First-principles data

## W(110) (clean surface), MoCl5 adsorbed on a full inhibitor layer of FC6H4NH2 (bound by FC6H4NH2 → C6H5NF* + ½ H2; 2.7 per nm²), 1.48 nm² supercell
r2SCAN+rVV10 results
remark: it binds more strongly between the inhibitors; the adsorbed precursor is ionized, so this holds only at about one per cell
closest approach of the molecule's Cl to any inhibitor H atom: 2.49 Å
vertical distance of the precursor's Mo above the undisturbed layer's highest heavy atom: 2.0 Å
net Bader charge on the adsorbed molecule: -0.81 e